First-principles data

Q: What does r2SCAN+rVV10 give for the band of the bend of OH bonded to Si (the 2nd highest in wavenumber of 4 such; one mode per cell) at the reacting site after the step O-Ru(C5H5)* + HCOOH → O-Ru(O2CH)* + CpH (earlier: RuCp2 binds at O-H and loses Cp as CpH) on alpha-cristobalite SiO₂ (101) surface carrying 4.9 × 10¹⁴ single silanols/cm² (cell covering 1.6 square nanometres) (remark: not checked against measurements; the product may have lower forms)?
A: The infrared intensity per cell for polarization perpendicular to the surface is 23 km/mol.